Simulation summary

HSE06 gives Sn vacancy (V_Sn) in an unsupported 1T-SnSe2 monolayer (remark: a charge is only barely stable) a most stable charge with Fermi level in mid gap of 0.00 e, a highest stable charge of 2 e and a lowest stable charge of 0.00 e.
rev-vdW-DF2 gives a double tellurium vacancy on adjacent sites of one atomic plane in suspended monolayer 2H-WTe2 a most stable charge with Fermi level in mid gap of 0.00 e.
r2SCAN+rVV10 predicts that substitutional F at one Se site next to a vacant Se site in the same Se plane of freestanding single-layer 2H-WSe2 has a most stable charge with Fermi level in mid gap of 0.00 e.
HSE06 gives B-site Al substitutional in a freestanding hexagonal BN sheet a most stable charge with Fermi level in mid gap of 0.00 e, a highest stable charge of 0.00 e and a lowest stable charge of -1 e.
rev-vdW-DF2 gives Zr-site Ti in free-standing 1T-ZrS2 single layer a most stable charge with Fermi level in mid gap of 0.00 e.
HSE06 predicts that a single bismuth atom adsorbed on a suspended GaS monolayer (remark: a charge is only barely stable) has a most stable charge with Fermi level in mid gap of 0.00 e, a highest stable charge of 1 e and a lowest stable charge of -1 e.
r2SCAN+rVV10 predicts that S-site O2 substitutional in a freestanding trigonal-prismatic (2H) MoS2 monolayer has a most stable charge with Fermi level in mid gap of 0.00 e.
dielectric-dependent range-separated hybrid r2SCAN predicts that Mn on Hf's site in free-standing monolayer 1T-HfSe2 has a most stable charge with Fermi level in mid gap of -1 e, a highest stable charge of 0.00 e and a lowest stable charge of -2 e.
dielectric-dependent range-separated hybrid r2SCAN predicts that Se-site NH substitutional in a freestanding trigonal-prismatic (2H) MoSe2 monolayer has a most stable charge with Fermi level in mid gap of 0.00 e and an only stable charge of 0.00 e.
dielectric-dependent range-separated hybrid r2SCAN predicts that interstitial S inside the layer of free-standing Janus 2H-MoSSe monolayer has a most stable charge with Fermi level in mid gap of 0.00 e, a highest stable charge of 2 e and a lowest stable charge of -1 e.
r2SCAN+rVV10 gives Te substitutional at the S site of freestanding single-layer 2H-WS2 a most stable charge with Fermi level in mid gap of 0.00 e.
rev-vdW-DF2 predicts that free-standing 2H-MoTe2 ML with Ta at one Mo site and an H atom adsorbed beside it has a most stable charge with Fermi level in mid gap of 0.00 e.
HSE06 gives Sn-site As in free-standing 1T-SnS2 single layer a most stable charge with Fermi level in mid gap of 0.00 e, a highest stable charge of 1 e and a lowest stable charge of -1 e.
rev-vdW-DF2 gives a through-layer S divacancy on neighbouring sites of the two faces of free-standing single-layer 1T-PtS2 a most stable charge with Fermi level in mid gap of 0.00 e.
dielectric-dependent range-separated hybrid r2SCAN predicts that the adsorbed H atom on suspended single-layer penta-PdS2 has a most stable charge with Fermi level in mid gap of 0.00 e, a highest stable charge of 1 e and a lowest stable charge of -1 e.
HSE06 predicts that Pt-site Os in free-standing 1T-PtSe2 single layer (remark: a charge is only barely stable) has a most stable charge with Fermi level in mid gap of 0.00 e, a highest stable charge of 1 e and a lowest stable charge of -1 e.
r2SCAN+rVV10 predicts that chlorine atom replacing selenium in a free-standing InSe monolayer has a most stable charge with Fermi level in mid gap of 1 e.
r2SCAN+rVV10 gives the Ti adatom on freestanding monolayer buckled arsenene a most stable charge with Fermi level in mid gap of 0.00 e.
r2SCAN+rVV10 gives Mo on Zr's site in free-standing monolayer 1T-ZrSe2 a most stable charge with Fermi level in mid gap of -1 e.
r2SCAN+rVV10 predicts that oxygen vacancy in free-standing single-layer BiOCl has a most stable charge with Fermi level in mid gap of 2 e.
r2SCAN+rVV10 gives C_S in free-standing monolayer Janus 2H-WSSe a most stable charge with Fermi level in mid gap of 0.00 e.
r2SCAN+rVV10 predicts that F_P substitutional impurity in free-standing 2D black phosphorus (phosphorene) has a most stable charge with Fermi level in mid gap of 0.00 e.
dielectric-dependent range-separated hybrid r2SCAN predicts that the adsorbed Bi atom on suspended single-layer penta-PdSe2 has a most stable charge with Fermi level in mid gap of 0.00 e, a highest stable charge of 1 e and a lowest stable charge of -1 e.
HSE06 predicts that a vacancy of S in free-standing monolayer GeS (puckered) has a most stable charge with Fermi level in mid gap of 0.00 e, a highest stable charge of 1 e and a lowest stable charge of -1 e.